Compound, Case, Functional, Remark, Result
"tungsten-doped Ga2O3 in the α (R-3c) phase (W on 3.12% of Ga sites, 1.3×10²¹ W atoms per cm³)", "periodic array of neutral dopants, undoped r2SCAN lattice, site symmetry 3, no SOC", HSE06 on r2SCAN geometries, not checked against measurements, "calculated average energy above Ev of the dopant-induced gap band in the majority-spin channel 3.76 eV; calculated low-energy edge of the spin-majority impurity band (IB) in the forbidden gap, measured from the VB top 3.71 eV; calculated top of the spin-up (majority) in-gap impurity band, referenced to the valence band top 3.85 eV; fractional occupation of the majority-spin impurity band in the band gap 100 %; percentage tungsten character of the dopant-induced in-gap band in the majority spin channel 78 %; contribution from the neighbours of W to the impurity band in the band gap (majority spin) 13 %"
cubic SrTiO3 (Pm-3m) with Ce/(Ce+Sr) = 6.25% (1.0×10²¹ cm⁻³), "periodic neutral impurities, r2SCAN lattice of the undoped host, spin-orbit coupling neglected", LAK on r2SCAN geometries, not checked against measurements; forms that distort the whole host were lower, "calculated average energy above Ev of the dopant-induced gap band in the majority-spin channel 1.81 eV; calculated low-energy edge of the spin-majority impurity band (IB) in the forbidden gap, measured from the VB top 1.80 eV; calculated top of the spin-up (majority) in-gap impurity band, referenced to the valence band top 1.81 eV; fractional occupation of the majority-spin impurity band in the band gap 100 %; percentage cerium character of the dopant-induced in-gap band in the majority spin channel 96 %; contribution from the neighbours of Ce to the impurity band in the band gap (majority spin) 1 %"
ZnSe (F-43m) with Ga on 3.12% of the Zn sites (6.9×10²⁰ cm⁻³), "periodic array of neutral dopants, at the undoped r2SCAN lattice, no spin-orbit coupling", LAK on r2SCAN geometries, not checked against measurements; its carriers are neither clearly free nor bound, "calculated average energy above Ev of the dopant-induced gap band in the majority-spin channel 2.27 eV; calculated low-energy edge of the spin-majority impurity band (IB) in the forbidden gap, measured from the VB top 1.90 eV; calculated top of the spin-up (majority) in-gap impurity band, referenced to the valence band top 2.34 eV; fractional occupation of the majority-spin impurity band in the band gap 97 %; percentage gallium character of the dopant-induced in-gap band in the majority spin channel 35 %; contribution from the neighbours of Ga to the impurity band in the band gap (majority spin) 45 %"
InAlP2 (P-4m2) at a substitutional Sn doping level of 1.4×10²¹/cm³ (12.5% of Al positions), "ordered alloy, neutral dopants in a periodic supercell, undoped r2SCAN lattice parameters, without SOC", TASK on r2SCAN geometries, not checked against measurements; its carriers are neither clearly free nor bound, "calculated average energy above Ev of the dopant-induced gap band in the majority-spin channel 2.12 eV; calculated low-energy edge of the spin-majority impurity band (IB) in the forbidden gap, measured from the VB top 1.89 eV; calculated top of the spin-up (majority) in-gap impurity band, referenced to the valence band top 2.23 eV; fractional occupation of the majority-spin impurity band in the band gap 99 %; percentage tin character of the dopant-induced in-gap band in the majority spin channel 29 %; contribution from the neighbours of Sn to the impurity band in the band gap (majority spin) 49 %"
"W-doped Zn2SnO4 (P4122), 6.25% W_Zn, 1.5×10²¹ cm⁻³", "periodic neutral impurity centers of point group 2, first coordination shell of 6 O, pristine r2SCAN lattice vectors, non-SOC calculation", HSE06 on r2SCAN geometries, not checked against measurements, "calculated average energy above Ev of the dopant-induced gap band in the majority-spin channel 2.95 eV; calculated low-energy edge of the spin-majority impurity band (IB) in the forbidden gap, measured from the VB top 2.75 eV; calculated top of the spin-up (majority) in-gap impurity band, referenced to the valence band top 3.09 eV; fractional occupation of the majority-spin impurity band in the band gap 100 %; percentage tungsten character of the dopant-induced in-gap band in the majority spin channel 78 %; contribution from the neighbours of W to the impurity band in the band gap (majority spin) 13 %"
"cubic SiC (3C, F-43m) with 6.25% of the carbon atoms replaced by zinc (3.0×10²¹ cm⁻³)", "periodic neutral impurities, r2SCAN lattice of the undoped host, spin-orbit coupling neglected", HSE06 on r2SCAN geometries, not checked against measurements; the valence band edge is ill-defined, "calculated average energy above Ev of the dopant-induced gap band in the majority-spin channel 1.17 eV; calculated low-energy edge of the spin-majority impurity band (IB) in the forbidden gap, measured from the VB top 0.76 eV; calculated top of the spin-up (majority) in-gap impurity band, referenced to the valence band top 1.67 eV; fractional occupation of the majority-spin impurity band in the band gap 100 %; percentage zinc character of the dopant-induced in-gap band in the majority spin channel 27 %; contribution from the neighbours of Zn to the impurity band in the band gap (majority spin) 29 %"
P63mc GaN containing 2.7×10²¹ cm⁻³ of Pb_Ga substitutional defects (6.25% of Ga sites), "periodic neutral impurities, r2SCAN lattice of the undoped host, spin-orbit coupling neglected", LAK on r2SCAN geometries, not checked against measurements; its carriers are neither clearly free nor bound, "calculated average energy above Ev of the dopant-induced gap band in the majority-spin channel 2.31 eV; calculated low-energy edge of the spin-majority impurity band (IB) in the forbidden gap, measured from the VB top 1.41 eV; calculated top of the spin-up (majority) in-gap impurity band, referenced to the valence band top 2.64 eV; fractional occupation of the majority-spin impurity band in the band gap 95 %; percentage lead character of the dopant-induced in-gap band in the majority spin channel 33 %; contribution from the neighbours of Pb to the impurity band in the band gap (majority spin) 54 %"
4H-SiC (P63mc) with N on 0.781% of the Si sites (3.8×10²⁰ cm⁻³), "periodic array of neutral dopants, site beside 4 C (quasi-cubic), at the undoped r2SCAN lattice, site symmetry m, no spin-orbit coupling", r2SCAN meta-GGA, "not checked against measurements; another form is close in energy, and other methods may prefer it", "calculated average energy above Ev of the dopant-induced gap band in the majority-spin channel 0.95 eV; calculated low-energy edge of the spin-majority impurity band (IB) in the forbidden gap, measured from the VB top 0.83 eV; calculated top of the spin-up (majority) in-gap impurity band, referenced to the valence band top 1.02 eV; fractional occupation of the majority-spin impurity band in the band gap 100 %; percentage nitrogen character of the dopant-induced in-gap band in the majority spin channel 35 %; contribution from the neighbours of N to the impurity band in the band gap (majority spin) 31 %"
F-43m InP containing 3.1×10²⁰ cm⁻³ of C_In defects (1.56% of In sites), "periodic neutral dopants, r2SCAN+rVV10 lattice of the undoped material, dopant site symmetry 3m, SOC not included", TASK on r2SCAN geometries, "not checked against measurements; another form is close in energy, and other methods may prefer it", "calculated average energy above Ev of the dopant-induced gap band in the majority-spin channel 0.40 eV; calculated low-energy edge of the spin-majority impurity band (IB) in the forbidden gap, measured from the VB top 0.34 eV; calculated top of the spin-up (majority) in-gap impurity band, referenced to the valence band top 0.42 eV; fractional occupation of the majority-spin impurity band in the band gap 100 %; percentage carbon character of the dopant-induced in-gap band in the majority spin channel 28 %; contribution from the neighbours of C to the impurity band in the band gap (majority spin) 21 %"
InAlP2 (P-4m2) at a substitutional Ge doping level of 1.4×10²¹/cm³ (12.5% of In positions), "ordered alloy, neutral dopants in a periodic supercell, undoped r2SCAN lattice parameters, without SOC", TASK on r2SCAN geometries, not checked against measurements, "calculated average energy above Ev of the dopant-induced gap band in the majority-spin channel 1.93 eV; calculated low-energy edge of the spin-majority impurity band (IB) in the forbidden gap, measured from the VB top 1.55 eV; calculated top of the spin-up (majority) in-gap impurity band, referenced to the valence band top 2.08 eV; fractional occupation of the majority-spin impurity band in the band gap 94 %; percentage germanium character of the dopant-induced in-gap band in the majority spin channel 29 %; contribution from the neighbours of Ge to the impurity band in the band gap (majority spin) 45 %"
"F-doped 2H-MoSe2 (P63/mmc, 6.25% of Se sites substituted, 2.0×10²¹ cm⁻³)", "bulk layered crystal, periodic neutral dopants, undoped r2SCAN+rVV10 lattice, site symmetry m, no SOC", r2SCAN on r2SCAN+rVV10 geometries, "not checked against measurements; another form is close in energy, and other methods may prefer it", "calculated average energy above Ev of the dopant-induced gap band in the majority-spin channel 0.24 eV; calculated low-energy edge of the spin-majority impurity band (IB) in the forbidden gap, measured from the VB top 0.10 eV; calculated top of the spin-up (majority) in-gap impurity band, referenced to the valence band top 0.42 eV; fractional occupation of the majority-spin impurity band in the band gap 100 %; percentage fluorine character of the dopant-induced in-gap band in the majority spin channel 6 %; contribution from the neighbours of F to the impurity band in the band gap (majority spin) 75 %"
2H-MoS2 (P63/mmc) with F on 2.08% of the S sites (7.7×10²⁰ cm⁻³), "bulk layered crystal, periodic array of neutral dopants, at the undoped r2SCAN+rVV10 lattice, site symmetry m, no spin-orbit coupling", LAK on r2SCAN+rVV10 geometries, "not checked against measurements; another form is close in energy, and other methods may prefer it", "calculated average energy above Ev of the dopant-induced gap band in the majority-spin channel 0.19 eV; calculated low-energy edge of the spin-majority impurity band (IB) in the forbidden gap, measured from the VB top 0.15 eV; calculated top of the spin-up (majority) in-gap impurity band, referenced to the valence band top 0.21 eV; fractional occupation of the majority-spin impurity band in the band gap 100 %; percentage fluorine character of the dopant-induced in-gap band in the majority spin channel 5 %; contribution from the neighbours of F to the impurity band in the band gap (majority spin) 62 %"